DFT results

Compound & Space group & System & Functional & Remark & Result \\
\hline
orthorhombic RuAl2 & Fddd & aluminum vacancy (V_Al) & r²SCAN with HSE06 band edges & - & (0/-) acceptor level above the valence band 0.00 eV; (0/-) acceptor level below the conduction band 0.59 eV; (-/2-) double acceptor level above the valence band 0.01 eV; (-/2-) double acceptor level below the conduction band 0.58 eV; (2-/3-) triple acceptor level above the valence band 0.02 eV; (2-/3-) triple acceptor level below the conduction band 0.57 eV \\
monoclinic Cd2ZnTe3 & Cc & fluorine dopant on a tellurium site (F_Te), site at 0.14 0.08 0.38, multiplicity 4, Wyckoff letter a & HSE06 & - & (+/-) transition level above the valence band 1.23 eV; (+/-) transition level below the conduction band 0.53 eV \\
monoclinic HfO2 & P21/c & Mg on Hf's site next to interstitial H & r2SCAN & the host may rearrange around Mg_Hf–H_i(+1) & (+/-) transition level above the valence band 0.18 eV \\
monoclinic Ca4LaO(BO3)3 & Cm & boron vacancy (V_B), 4b (0.31, 0.2, 0.76) & r²SCAN with HSE06 band edges & further charges may be stable & (2+/+) double donor level above the valence band 0.62 eV; (2+/+) double donor level below the conduction band 5.44 eV; (+/-) transition level above the valence band 1.83 eV; (+/-) transition level below the conduction band 4.23 eV; (-/3-) transition level above the valence band 2.69 eV; (-/3-) transition level below the conduction band 3.36 eV \\
orthorhombic ZrP2O7 & Pnnm & scandium dopant on a zirconium site (Sc_Zr) & HSE06 & further charges may be stable; The perfect crystal gains by a distortion that a defect or a carrier set off in another calculation, so it is probably unstable at 0 K, and these numbers are for the undistorted form & (0/-) acceptor level above the valence band 0.65 eV; (0/-) acceptor level below the conduction band 5.42 eV \\
GaAlSb2 & R3m & O on Sb's site, site 3a at 0 0 0.12 & r²SCAN+rVV10 with HSE06 band edges & further charges may be stable & (+/-) transition level above the valence band 0.49 eV; (+/-) transition level below the conduction band 0.56 eV \\
rutile SnO2 & P4_2/mnm & vacancy–niobium complex (V_Sn–Nb_Sn) & PBE0 & the host may rearrange around Nb_Sn–v_Sn(0); Nb_Sn–v_Sn can rearrange into a lower defect & (0/2-) transition level above the valence band 2.30 eV \\
monoclinic AgMgGaSe3 & Cm & magnesium antisite on the gallium site (Mg_Ga) & r²SCAN+rVV10 with HSE06 band edges & further charges may be stable & (0/-) acceptor level above the valence band 0.36 eV; (0/-) acceptor level below the conduction band 0.94 eV \\
cubic ordered ZnSe0.25S0.75 & P-43m & nitrogen dopant on a sulfur site (N_S) & r²SCAN with HSE06 band edges & - & (0/-) acceptor level above the valence band 0.30 eV; (0/-) acceptor level below the conduction band 2.73 eV \\
monoclinic ZrO2 & - & hydrogen–niobium complex (H_i–Nb_Zr) & HSE06 & - & (-/2-) double acceptor level above the valence band 4.76 eV; (-/2-) double acceptor level below the conduction band 0.45 eV \\
beta-Si3N4 & P6_3/m & magnesium–aluminum complex (Mg_Si–Al_Si) & r2SCAN & - & (-/2-) double acceptor level above the valence band 0.66 eV; (2-/3-) triple acceptor level above the valence band 1.99 eV \\
monoclinic InGaZnO4 & P2/m & vacancy–vacancy complex (V_O–V_In), alloy in an ordered configuration & r2SCAN & the host may rearrange around v_In–v_O(+2); a lower state of v_In–v_O(+2) may be missing & (2+/0) transition level above the valence band -0.28 eV \\